Calculated properties

compound; symmetry; method; result; observed
iron technetium fluoride (FeTcF6); P-1, triclinic; r²SCAN+U; density 4.23 g/cm³; -
TaON; P4/nmm, tetragonal; DFT-r2SCAN; formation energy -1.90 eV per atom; -
CsCu2I3; F-43m; DFT-HSE06; calculated band gap 2.24 eV; -
barium magnesium chloride (Ba2MgCl6); I4/mmm, tetragonal; r²SCAN+rVV10; volume 25.9 Å³ per atom; -
BaMg2BeSe4; Ama2; HSEsol; formation energy -1.43 eV per atom; -
SiPH6Br; R3, rhombohedral; DFT-HSE06; calculated least direct gap 5.93 eV; -
β-PtO2; Pnnm; r²SCAN+rVV10; magnetic moment 0.00 μB per atom; -
thallium lanthanum hafnium sulfide (TlLaHf2S6); Pmc2_1, orthorhombic; DFT-r2SCAN; volume 23.5 Å³ per atom; -
yttrium tungsten nitride (YWN3); Pna2_1, orthorhombic; DFT-r2SCAN; formation energy -1.18 eV per atom; -
strontium molybdenum oxide (SrMoO3); Pm-3m, cubic; DFT-PBE; "density 6.03 g/cm³; energy above competing phases 42 meV/atom; cohesive energy 5.84 eV/atom; states at Fermi level 0.37 per eV per atom"; SrMoO3 (cubic perovskite, Pm-3m): density = 6.127 g/cm³ (theoretical density)
sodium bismuth fluoride (NaBiF4); P-6, hexagonal; DFT-r2SCAN; formation energy -2.75 eV per atom; -
Ba3P2S8; P-3m1; r²SCAN+rVV10; "density 3.68 g/cm³; energy above competing phases -41 meV/atom; cohesive energy 4.46 eV/atom"; -
europium nickel germanide (EuNiGe); Pnma, orthorhombic; DFT-r2SCAN; magnetic moment 2.33 μB per atom; -
TlAuBr4; C2/m; r²SCAN+rVV10; volume 31.6 Å³ per atom; -
LuOCl; Pmmn, orthorhombic; r²SCAN+D4; volume 20.8 Å³ per atom; -
SrRu4O8; I4/m; DFT-r2SCAN; "largest atomic moment 0.20 μB; magnetisation 0.11 T; size of the spin polarisation at Fermi level 7 %; lead of parallel spins over the best other order 4 meV per magnetic atom"; -
MnSiF6; P-31c; r²SCAN+U; formation energy -3.28 eV per atom; -
lithium iron vanadium oxide (LiFeVO4); Cmcm, orthorhombic; r²SCAN+U; "largest atomic moment 3.42 μB; magnetisation 0.00 T; lead of parallel spins over the best other order -8 meV per magnetic atom"; -
CrPSe3; P-1; r²SCAN+rVV10; formation energy -0.45 eV per atom; -
BaCd2Sb2; P-3m1; DFT-HSE06; calculated band gap 0.53 eV; -
Tl2Sb2S; R-3m, rhombohedral; r²SCAN+rVV10; magnetic moment 0.00 μB per atom; -
Fe(OH)3; R-3, rhombohedral; r²SCAN+rVV10; volume 7.6 Å³ per atom; -
ytterbium zirconium oxide (YbZrO3); R-3, rhombohedral; DFT-HSE06; calculated band gap 1.96 eV; -
lanthanum iron germanide (LaFeGe3); I4mm, tetragonal; DFT-r2SCAN; "density 7.13 g/cm³; energy above competing phases 30 meV/atom; cohesive energy 4.49 eV/atom; states at Fermi level 0.32 per eV per atom"; -